| compound | symmetry | case | theory | remark | result |
|---|---|---|---|---|---|
| beta-Si3N4 | - | Ta_Si, N↑ − N↓ equivalent to 1 μB at q = -2 and 0 μB at q = -3 | HSE06 | such energies were too low in their lab check | vertical electron photoionization energy of the defect in charge state -3 2.01 eV; vertical transition energy for radiative hole capture, initial charge state -3 3.76 eV |
| Ru | P63/mmc | free-standing 0.64 nm thick (0001) film, 3 atomic layers, with 7.9 Cl atoms/nm² adsorbed in an ordered layer on the top face | r²SCAN | - | Cl height above the topmost atom of the film 1.97 Å; minimum distance between adsorbed Cl and its nearest Ru neighbor 2.40 Å; shortest distance from adsorbed Cl to Cl 2.71 Å |
| hydroxylated α-Al2O3(0001), with 15.3 bridging OH per nm² | - | surface O atom (bonded to H and 2 Al, and to Ti of the adsorbate; donating 2 H bonds to O; level with the adsorbate-free surface's top heavy atom; one of 3 alike) beside intact adsorbed TiBr4, coverage 0.73 per nm² | r²SCAN+rVV10 | - | oxygen–hydrogen bond length 0.98 Å; minimum bond distance r_min(O–Al) 1.90 Å; longest O–Al bond length 1.99 Å; O–Ti bond length to the adsorbate 2.17 Å; minimum d(H···A) for hydrogen bonds donated to O 2.02 Å |
| Ni2Si | Pnma, no. 62 | off-stoichiometric, +0.2 at.% Si | PBEsol + transition-state theory with r²SCAN vibrations | the same calculation in r2SCAN missed its lab check on diffusion in compounds; a lower path may exist | activation energy for net-transport (not tracer) diffusion of Si along the a axis at 300 °C 1.32 eV; lg D of Si parallel to a at 100 °C, mass-transport diffusivity rather than tracer diffusivity, D in cm² s⁻¹ -23.8; lg D of Si parallel to a at 300 °C, mass-transport diffusivity rather than tracer diffusivity, D in cm² s⁻¹ -17.3; lg D of Si parallel to a at 400 °C, mass-transport diffusivity rather than tracer diffusivity, D in cm² s⁻¹ -15.6 |
| AlMe3 adsorbed on fluorinated bixbyite Y2O3(111), with 3.1 bridging F per nm² | - | coverage 0.52 × 10¹⁴ cm⁻², molecular state | r²SCAN+rVV10 | not checked against measurements; counts from the monomer, though the vapour can be largely dimers | E_slab+ads − E_slab − E_ads,free -2.56 eV |
| the gas-phase dissociative ionization e⁻ + TeCl(NH2) → Te(NH2) + Cl⁺ + 2 e⁻ | - | - | r²SCAN-D4//ωB97X-D3(BJ) | not checked against measurements | 0 K thermochemical threshold energy 15.81 eV |
| H-free a-SiO_xC_y with 9 at.% C (cell composition Si42C10O64) | - | one H2O molecule, site of lowest insertion energy in one supercell, nearest atom of the unperturbed glass 2.11 Å from its center, tightest contact O–Si 1.85 Å | r²SCAN on r²SCAN+rVV10 geometries | not checked against measurements; the glass is a bond-switching model; for the intact gas, which may also react with the glass | solution energy (relative to the free gas, negative if bound) -0.68 eV |
| ordered Hf0.5Zr0.5O2 | Pc, no. 7 | (W_Hf–O_i) defect complex, polar orthorhombic phase, Hf and Zr in alternate (001) planes, charge +2, on the O site with 2 Zr at 2.04 to 2.16 Å and 1 Hf at 2.13 Å, atom: Zr with 8 O at 2.09 to 2.32 Å, 2.1 Å from the defect | HSE06 ΔSCF on r²SCAN geometries | such values missed their lab check, which had only other elements | Zr 3d core-level binding energy shift from the defect-free crystal 0.29 eV |
| pristine (100) face of TiN | - | ordered monolayer of the phosphonic acid C18H39O3P (R-PO(OH)2 → RPO3* + H2, R = octadecyl), packing density 4.48 molecules/nm², 2 per supercell | rev-vdW-DF2 | not checked against measurements; includes a rearrangement of the surface | reaction energy per molecule relative to the uncoated surface and gas-phase molecules (negative = favorable) -3.98 eV; energy change per unit area on reaction of the gas with the uncoated surface (negative if energy is released) -17.8 eV/nm² |
| Co-substituted Pbca HfO2 (antipolar orthorhombic), Co/(all cations) = 6.25%, compensating O vacancy site fraction = 3.12% | - | 0 GPa, Hf30Co2O62 quasirandom supercell, single configuration | LDA | not checked against measurements | ΔE relative to the polar Pca2_1 phase -16.1 meV per formula unit |
| hcp ruthenium(0001) / CsCl-structured RuSi(110) | - | layers bottom-up, 15:8 surface cells, max. strain 0.8%, close-packed directions parallel | RPBE | the same calculation in r2SCAN missed its lab check; an idealized interface | interfacial work of adhesion, RuSi overlayer on Ru 3.40 J/m² |
| SiHCl2 adsorbed on Co/Si-terminated CoSi(100) precovered with 20.5 Co per nm² | - | 1.17 nm² cell | rev-vdW-DF2 | this method missed its lab check on clean surfaces; an adsorbed state may be short-lived | formation energy E_f with respect to gaseous HCl, SiH4 and H2 -3.82 eV; shift in adsorption energy vs. the clean surface (positive if weaker) -0.71 eV |